| compound | system | functional | remark | migration barrier of the pair of substitutional P and a vacancy on Rh sites (along [-101]) [eV] | migration barrier of the pair of substitutional P and a vacancy on Rh sites (along [1-21]) [eV] | migration barrier of the P interstitial or interstitialcy (along [-101]) [eV] | migration barrier of the P interstitial or interstitialcy (along [1-21]) [eV] |
|---|---|---|---|---|---|---|---|
| interphase-boundary diffusion of P along coincidence-matched Rh(111)/β-Si₃N₄(0001) | periodic interface cell with 25:3 surface cells, 30° between the lattices, Si₃N₄ strain 2% × 2% | PBEsol | the same calculation in r2SCAN missed its lab check; an idealized interface | 2.15 | 2.15 | 1.01 | 1.01 |